{"formula": "amorphous Al2O3 with 7.2 OH per nm²", "case": "reaction O-H* + AlMe2(OiPr) → O-AlMe(OiPr)* + CH4 (AlMe2(OiPr) = isopropoxodimethylaluminium), 1.11 nm² cell", "xc": "r2SCAN+rVV10", "remark": "this method missed its lab check on barriers; one patch of a glass that a learned potential made; the slab has a lower form", "transition-state energy (relative to the separated reactants) [eV]": -1.90}
{"formula": "β-Si3N4", "sg": "P63/m", "case": "C on Si's site next to a vacancy of N, charge 0, Cs symmetry", "xc": "PBEsol at r2SCAN's lattice", "mean distance from C to 3 N neighbours (for the defect's C) [Å]": 1.451}